AlMe3 adsorbed on fluorinated bixbyite In2O3(111), with 10.1 F per nm², undissociated, 0.56 molecules/nm² by ωB97M-V//r2SCAN+rVV10 (remark: not checked against measurements; partly dissociated, with a bond stretched by over 18%; one of several forms of this termination; counts from the monomer, though the vapour can be largely dimers; at best metastable, as a reacted form is lower in r2SCAN+rVV10) → adsorption energy, negative when adsorption is favourable -2.18 eV
substitutional Mg impurity at a lattice site 2.1 Å beneath the (110) surface of Mo by rev-vdW-DF2 → signed vertical distance of Mg above the clean slab's top atoms -2.14 angstrom, distance of Mg from the ideal lattice position 0.01 angstrom, closest magnesium–molybdenum contact distance 2.77 angstrom, Bader effective charge of Mg 1.47 e, maximum host-atom displacement Δr_max 0.13 angstrom
structurally distorted (100)-oriented cubic TaN with a bare surface, C atom (bonded to 3 H and Si; one of 3 alike) of intact adsorbed SiMe3Cl, θ = 0.65 nm⁻² by PBEsol ΔSCF on r2SCAN+rVV10 geometries (remark: its lab check passed, but had no case like this; the thin slab distorts; the surface is metastable, as it has a lower form; the slab is probably too thin, so it may be 0.4 eV off; at best metastable, as a reacted form is lower; a charge-transfer final state, so the main line may lie higher) → BE(C 1s) relative to the Fermi edge with single-line experimental calibration 286.11 eV
reaction Ni(acac)2* → Ni(CH3C(O)CC(CH3)O)(acac)* + H* on Al/Ni-terminated NiAl(110) precovered with 21.9 Ni per nm², 1.64 nm² cell, acac: acetylacetonate by rev-vdW-DF2 (remark: this method missed its lab check on clean surfaces' barriers; the program warned about an electronic state; the surface itself rearranges) → forward barrier Ea,fwd, referenced to the adsorbed reactant 1.30 eV
superlattice extrinsic stacking fault on (1 1 1) with displacement vector 1/3[-1 -1 2] on each of two planes in L12 Al3Lu by r2SCAN meta-GGA → excess volume divided by interface area, δV -0.13 angstrom, minimum Al–Al separation 2.73 angstrom, smallest distance between an aluminum atom and any lutetium atom 2.91 angstrom, minimum Lu–Lu separation 4.13 angstrom
the gas-phase reaction Rh(cod)Cp → Rh(cyclo[CH2CH2CHCHCH2CHCHCH]) + CpH, cod: 1,5-cyclooctadiene by r2SCAN+rVV10//PBE0-D3(BJ) (remark: the same calculation in ωB97M-V missed its lab check on main-group barriers; the saddle lies below the separated products) → enthalpy of activation at 298 K for a single step 311.8 kJ mol⁻¹
α-cristobalite SiO₂(101) with a single-silanol surface concentration of 4.9 × 10¹⁴ cm⁻², reaction O-SiH2I* + H → O-SiH2* + HI (ligand's removal by a hydrogen atom; following O-H* + SiH2I2 → O-SiH2I* + HI; the grafted Si is bonded to one O of the surface), 1.63 nm² supercell by HSE06-D3(BJ)//r2SCAN+rVV10 with a CCSD(T) cluster correction (remark: not checked against measurements; no saddle was found) → E(TS) − E(adsorbed reactants) 0.34 eV, overall activation energy (maximum energy increase from any state to any later state, including desorption) 0.41 eV
hexagonal Hf (hafnium metal) [P6₃/mmc], O interstitial (Oᵢ), lowest-energy site, O coordinated by 6 Hf, O from H₂O with H₂ released by PBEsol on rescaled r2SCAN geometries (remark: the same calculation in r2SCAN missed its lab check on heats of solution) → solution energy without ZPE correction -3.05 eV, solution energy including r2SCAN zero-point energy -3.28 eV
a-In–Ga–Zn–O with cation ratio In:Ga:Zn = 1:3:2, Zn atom (neighbours O at 1.94, 2.04 and 2.07 Å; H at 1.66 Å; nearest metal Ga at 2.83 Å; 1.66 Å from the defect) at an O vacancy holding one H (charge +1; as H on metal; the missing O was bonded to 1 In, 1 Ga and 1 Zn; nearest metals Zn at 1.8 Å, In at 2.2 Å, Ga at 2.7 Å, Zn at 3.3 Å and Zn at 3.7 Å) by r2SCAN meta-GGA (remark: not checked against measurements; a learned potential made the glass; without the cell's charged background, about 0.2 eV higher per unit of positive charge; with the core hole its sign may differ) → Zn 1s binding energy shift without final-state effects, relative to the Zn average in the defect-free film 0.58 eV, Zn 1s BE shift (initial state only, same atom, defective minus pristine) 0.78 eV
a rearranged form of bare β-Si3N4(0001), after replacing 4.0 N per nm² by 3 F each, 1.50 nm² cell by r2SCAN+rVV10 (remark: a rebuilt layer, which a real surface needn't reach; from a provisional projection) → mean ICOHP for F-Si pairs where the added F binds to 1 Si -9.11 eV, mean ICOBI per F–Si bond, added F with 1 Si neighbours 0.68
P21/c monoclinic phase of HfO₂ with La dopants on 6.25% of cation sites and Nb co-dopants on 6.25%, on a (001) polar-phase template at +2% epitaxial strain, in its own energetically favored orientation, one Hf₂₈La₂Nb₂O₆₄ quasirandom configuration by r2SCAN+rVV10 → effective coordination number of lanthanum 6.6, mean bond distance of La to its bonded neighbours 2.349 angstrom, effective coordination number of hafnium 6.6, mean bond distance of Hf to its bonded neighbours 2.125 angstrom, effective coordination number of niobium 6.1, mean bond distance of Nb to its bonded neighbours 2.031 angstrom
the gas-phase ion-pair formation e⁻ + GeFBr3 → GeBr3⁺ + F⁻ + e⁻ by PBE0-D3(BJ)//ωB97X-D3(BJ) (remark: not checked against measurements) → thermochemical threshold Eth(0 K) 9.67 eV